DFT results

Task: estimate the HSE result for the (110) surface of Mg2STe (space group I-42d) (10.7 Å film).
Answer: surface energy γ 0.45 J/m^2

Q: What does PET-OMAD-S (machine-learned potential) give for a (101) slab of Rh-Ni-Al compound RhNi4Al5 (space group P4/mmm) (8.5 Å film)?
A: The surface energy γ is 2.37 J/m^2.

Q: What does HSEsol give for a (110) slab of thorium selenide ThSe (space group Pm-3m) (20.4 Å film) (remark: doubtful: it includes the strain energy of another functional's geometry)?
A: The surface energy γ is 1.28 J/m^2.

Task: estimate the PET-OMat-S (machine-learned potential) result for a (001) slab of Cr-Fe compound Cr2Fe5 (space group I4/mmm) (9.6 Å film).
Answer: surface energy γ 2.87 J/m^2

Task: estimate the HISS result for a (11-20) slab of Sn3Ge4C (space group P3m1) (6.1 Å film) (remark: doubtful: it includes the strain energy of another functional's geometry).
Answer: surface energy γ 0.60 J/m^2

Task: estimate the PET-OMat-S (machine-learned potential) result for the (010) surface of InGa4As4Sb (space group Cm) (8.2 Å film).
Answer: surface energy γ 0.48 J/m^2

Task: estimate the GGA-PBEsol result for a (110) slab of Th-Ni-Pb compound ThNiPb (space group F-43m) (7.0 Å film).
Answer: surface energy γ 1.42 J/m^2

Task: estimate the LAK result for the (100) surface of AgBGeO4 (space group I-4) (9.7 Å film) (remark: doubtful: it includes the strain energy of another functional's geometry).
Answer: surface energy γ 1.32 J/m^2

Q: What does DFT-LDA give for the (100) surface of LaBi3 (space group I4/mmm) (4.7 Å film) (remark: doubtful: it includes the strain energy of another functional's geometry)?
A: The surface energy γ is 0.72 J/m^2.

Task: estimate the LDA (VWN) result for a (110) slab of Ta-Mn-Fe compound Ta2MnFe (space group Fm-3m) (4.3 Å film) (remark: doubtful: it includes the strain energy of another functional's geometry).
Answer: surface energy γ 2.94 J/m^2

Q: What does PET-OMat-S+D3(BJ) (machine-learned potential) give for a (010) slab of neodymium oxide NdO2 (space group C2/m) (6.0 Å film)?
A: The surface energy γ is 1.43 J/m^2.

Q: What does r²SCAN give for a (100) slab of Ti-Ni-Cu compound TiNi4Cu3 (space group I4/mmm) (7.3 Å film)?
A: The surface energy γ is 2.18 J/m^2.

Q: What does GGA-PBEsol give for a (110) slab of AlCu2Mn Heusler alloy (space group Fm-3m) (4.1 Å film)?
A: The surface energy γ is 1.76 J/m^2.

Q: What does GGA-PBEsol give for a (11-20) slab of lead tin telluride PbSnTe2 (space group R-3m) (6.7 Å film)?
A: The surface energy γ is 0.49 J/m^2.

Task: estimate the PET-OMAD-S (machine-learned potential) result for the (100) surface of NbW3Mo6 (space group P21/m) (14.9 Å film).
Answer: surface energy γ 3.28 J/m^2

Task: estimate the r²SCAN result for the (101) surface of FeBi2 (space group I4/mcm) (4.4 Å film) (remark: doubtful: it includes the strain energy of another functional's geometry).
Answer: surface energy γ 0.42 J/m^2

Task: estimate the HSE result for the (10-10) surface of Hf3AuCu2Zn3 (space group P-62m) (12.0 Å film) (remark: doubtful: it includes the strain energy of another functional's geometry).
Answer: surface energy γ 2.25 J/m^2

Q: What does PET-OMAD-S (machine-learned potential) give for a (010) slab of La-Ir-Al compound LaIrAl (space group Pnma) (8.5 Å film)?
A: The surface energy γ is 1.17 J/m^2.

Q: What does PET-OMat-S (machine-learned potential) give for the (110) surface of RuPdGa2 (space group Fm-3m) (6.4 Å film)?
A: The surface energy γ is 1.05 J/m^2.

Task: estimate the PBEsol+U result for a (100) slab of ordered Cd0.5Zn0.5S (space group Pmn2_1) (7.9 Å film) (remark: doubtful: it includes the strain energy of another functional's geometry).
Answer: surface energy γ 0.38 J/m^2

Q: What does r²SCAN give for a (110) slab of Ti-Au-In compound Ti4AuIn3 (space group P4/mmm) (10.4 Å film)?
A: The surface energy γ is 1.40 J/m^2.

Task: estimate the r²SCAN+SOC result for the (010) surface of TaPt5 (space group Cmmm) (5.9 Å film) (remark: doubtful: it includes the strain energy of another functional's geometry).
Answer: surface energy γ 1.73 J/m^2

Q: What does SevenNet-l3i5 (machine-learned potential) give for a (010) slab of Fe-Ni-Cu compound Fe5Ni6Cu (space group Cmmm) (15.8 Å film)?
A: The surface energy γ is 2.09 J/m^2.

Q: What does r²SCAN give for a (100) slab of La-Ga-Al compound LaGa3Al (space group I4mm) (6.7 Å film)?
A: The surface energy γ is 0.73 J/m^2.